Computed values

According to TPSS, Pd2AlIn3 [Pn-3m] (remark: doubtful: it includes the strain energy of another functional's geometry) has a mixing energy relative to PdAl2 and PdIn2 in the Fm-3m structure of 52.24 meV atom⁻¹.